{"compound": "P42/nmc Hf0.5Zr0.5O2 containing 12.5 cation% Al, 6.25 cation% Ce and compensating vacancies on 3.12% of O sites", "system": "zero pressure, one Hf13Zr13Al4Ce2O62 SQS", "method": "DFT-r2SCAN", "remark": "the same calculation in r2SCAN+rVV10 missed its lab check; the tetragonal cell is distorted, and is tetragonal only on average", "ΔE vs. Pca2_1 [meV per formula unit]": -54.8}
{"compound": "titanium-doped HfO2, antipolar orthorhombic phase (Pbca), dopant concentration 25% of cation sites", "system": "zero pressure, one Hf24Ti8O64 SQS", "method": "r2SCAN+rVV10", "remark": "not checked against measurements", "ΔE vs. Pca2_1 [meV per formula unit]": -11.5}
{"compound": "tetragonal P42/nmc phase of ZrO2 with Y on 6.25% of the cation sublattice, 1.56% of O sites vacant for charge compensation and a further 1.56% vacant without compensation", "system": "zero pressure, one Zr30Y2O62 SQS", "method": "HSE06 on r2SCAN+rVV10 geometries", "remark": "the same calculation in r2SCAN+rVV10 missed its lab check", "ΔE vs. Pca2_1 [meV per formula unit]": -3.1}
{"compound": "monoclinic (P21/c) HfO2 with Gd on 12.5% and Ce on 6.25% of cation sites and compensating vacancies on 3.12% of O sites", "system": "zero pressure, one Hf26Gd4Ce2O62 SQS", "method": "HSE06 on r2SCAN+rVV10 geometries", "remark": "not checked against measurements; the polar phase is strongly distorted", "ΔE vs. Pca2_1 [meV per formula unit]": -17.2}
{"compound": "ZrO2 in the antipolar Pbca phase with Ge substituting on 3.12% of cation sites and uncompensated V_O on 3.12% of O sites", "system": "zero pressure, one Zr31GeO62 SQS", "method": "DFT (LDA)", "remark": "not checked against measurements", "ΔE vs. Pca2_1 [meV per formula unit]": -4.4}
{"compound": "chromium-doped tetragonal Hf0.5Zr0.5O2 (space group P42/nmc) with Cr on 6.25% of its cation sites and compensating vacancies on 1.56% of its O sites", "system": "zero pressure, one Hf15Zr15Cr2O63 SQS", "method": "r2SCAN+rVV10", "remark": "this method missed its lab check; the tetragonal cell is distorted, and is tetragonal only on average", "ΔE vs. Pca2_1 [meV per formula unit]": 44.7}
{"compound": "Sc-substituted Pbca HfO2 (6.25% of cation sites) carrying both compensating (1.56%) and uncompensated (1.56%) vacancies on the O sublattice", "system": "zero pressure, one Hf30Sc2O62 SQS", "method": "DFT (LDA)", "remark": "not checked against measurements", "ΔE vs. Pca2_1 [meV per formula unit]": -14.0}
{"compound": "manganese-doped tetragonal HfO2 (space group P42/nmc) with Mn on 3.12% of its cation sites and compensating vacancies on 1.56% of its O sites", "system": "zero pressure, one Hf31MnO63 SQS", "method": "r2SCAN+rVV10", "remark": "this method missed its lab check", "ΔE vs. Pca2_1 [meV per formula unit]": 62.8}
{"compound": "P42/nmc ZrO2 containing 12.5 cation% Y, 6.25 cation% Si and compensating vacancies on 3.12% of O sites", "system": "zero pressure, one Zr26Y4Si2O62 SQS", "method": "DFT (LDA)", "remark": "the same calculation in r2SCAN+rVV10 missed its lab check", "ΔE vs. Pca2_1 [meV per formula unit]": -84.8}
{"compound": "carbon-doped HfO2, antipolar orthorhombic phase (Pbca), dopant concentration 6.25% of cation sites", "system": "zero pressure, one Hf30C2O64 SQS", "method": "DFT-r2SCAN", "remark": "not checked against measurements", "ΔE vs. Pca2_1 [meV per formula unit]": -6.5}
{"compound": "monoclinic ZrO2, space group P21/c, doped with beryllium (9.38% of cation sites) and containing 4.69% compensating oxygen vacancies", "system": "zero pressure, one Zr29Be3O61 SQS", "method": "DFT-r2SCAN", "remark": "not checked against measurements; a more distorted form of the stress-free polar phase is lower", "ΔE vs. Pca2_1 [meV per formula unit]": -65.7}
{"compound": "monoclinic HfO2, space group P21/c, doped with nickel (3.12% of cation sites) and containing 1.56% compensating oxygen vacancies", "system": "zero pressure, one Hf31NiO63 SQS", "method": "HSE06 on r2SCAN+rVV10 geometries", "remark": "not checked against measurements", "ΔE vs. Pca2_1 [meV per formula unit]": -63.7}